Computed values

| Compound | System | Functional | Remark | Adsorption energy of both molecules together, before reaction, negative if bound [eV] | Reaction energy after desorption of the gaseous product, relative to the separated reactants [eV] | Energy change from the separated reactants to the separated products, at the energetically preferred site found [eV] | ΔE$_{rxn}$ from the separated reactants to the adsorbed products, prior to desorption [eV] | E$_{des}$ (both gaseous products together) [eV] |
|---|---|---|---|---|---|---|---|---|
| α-cristobalite SiO2(101) with 4.9 single silanols per nm² | reaction O-VO(OiPr)2* + H2O + H2O → O-VO(OH)(OiPr)* + iPrOH + H2O (co-reactant's ligand exchange; following O-H* + VO(OiPr)3 → O-VO(OiPr)2* + iPrOH; the grafted V is bonded to one O of the surface), 1.63 nm² cell | HSE06-D3(BJ)//r2SCAN+rVV10 | not checked against measurements | -1.32 | 0.41 | 0.28 | -0.70 | 1.11 |